When CrTi2N3 (Immm) is calculated with DFT (PBE), the magnetic moment is 0.31 μB per atom.